Ti3Zr2Si4 (P21/c, monoclinic), In-for-Si substitution (next to 1 Si, 5 Ti and 3 Zr), 1 out of 16 / SevenNet-0 (machine-learned potential) / substitution energy: 2.31 eV
Cu2HgSiS4 (Pmn21), In substituting for Hg, 1 in 4 / PBEsol / substitution energy: 0.11 eV
β-tantalum heminitride, Se-for-N substitution (site 2 of 2), 1 out of 9 / LDA (remark: doubtful: it includes the strain energy of another functional's geometry) / substitution energy: 5.96 eV
ordered In0.75Al0.25As (Pm, monoclinic), Cd-for-Al substitution (site 1 of 2), 1 out of 4 / PBEsol (remark: doubtful) / substitution energy: 1.08 eV